Simulation summary

With GGA-PBEsol, we obtain for KCrOsO6 (P312) (remark: not the ground state; doubtful) an arithmetic mean of the Voigt and Reuss shear moduli of 23.33 GPa, an E_Hill of 61.44 GPa, a C11 of 166.3 GPa, a C12 of 96.66 GPa, a C13 of 21.29 GPa and a C33 of 42.50 GPa.
With MACE-MPA-0 (machine-learned potential), we obtain for Ti3Fe3AsP2 (P-62m) an arithmetic mean of the Voigt and Reuss shear moduli of 88.06 GPa, an E_Hill of 229.1 GPa, a C11 of 314.2 GPa, a C12 of 106.2 GPa, a C13 of 151.8 GPa and a C33 of 275.1 GPa.